First-principles data

Task: estimate the LAK ΔSCF on r2SCAN geometries result for a Ga atom (with a share of the trapped electrons; neighbours O at 1.84, 1.84 and 1.86 Å; nearest metal In at 2.57 Å; 3.54 Å from the defect) at interstitial H (charge -1; as a hydroxyl; nearest metals Zn at 2.6 Å, Zn at 2.7 Å, Zn at 2.8 Å, In at 2.9 Å and In at 3.3 Å) in amorphous InGaZnO4 (cooled at 270 K/ps) (remark: not checked against measurements; a learned potential made the glass; metals trap two of the electrons, and in HSE06 such forms are almost never as stable as charge +1; includes a lasting rearrangement of the glass; without the cell's charged background, about 0.2 eV higher per unit of positive charge).
Answer: core-level Ga 2p binding-energy shift (relative to its element's mean in the defect-free film) -0.83 eV